Within PET-OMAD-S+D3(BJ) (machine-learned potential), CdNbVO6 (Amm2) (remark: doubtful: the cell and its end members may not have kept one structure) is found to have an energy of mixing from CdV2O6 and CdNb2O6 in the Amm2 structure of 6.601 meV/atom.